DFT results

According to r2SCAN, Sc at the Ga position next to In at the Ga position in wurtzite GaN (P6$_{3}$mc) (charge 0) (remark: such values missed their lab check, which had only other elements) has an initial-state shift in Ga 2p core-electron binding energy (ΔCEBE) from its perfect-crystal value, for a single atom 4.0 Å from the defect center of 0.05 eV, an initial-state E$_{B}$(defective) − E$_{B}$(pristine) for Ga 2p, averaged over 2 atoms 4.2 Å from the defect center of -0.01 eV, an initial-state E$_{B}$(defective) − E$_{B}$(pristine) for Ga 2p, averaged over 2 atoms 4.6 Å from the defect center of 0.01 eV and an initial-state shift in Ga 2p core-electron binding energy (ΔCEBE) from its perfect-crystal value, for a single atom 4.7 Å from the defect center of -0.01 eV.